We ran DFT-PBEsol on Si substituting for Al in Ti2AlN (P63/mmc) (1 in 8) and found that its substitution energy E$_{sub}$ is -0.3 eV. When cadmium-site lithium (site 2 of 3) in Cd$_3$Cl$_3$P (Pm) (on 1 of 12 sublattice sites) is calculated with DFT-PBEsol, the substitution energy E$_{sub}$ is -0.6 eV. When indium-site germanium in In$_2$Zn (Fm$\bar{3}$m) (on 1 of 16 sublattice sites) is calculated with DFT (r2SCAN) (remark: doubtful), the substitution energy E$_{sub}$ is 0.6 eV. We ran r2SCAN+D3(BJ) on scandium-site titanium in S$_2$Sc$_2$Se (Immm) (on 1 of 18 sublattice sites) and found that its substitution energy E$_{sub}$ is 1.9 eV.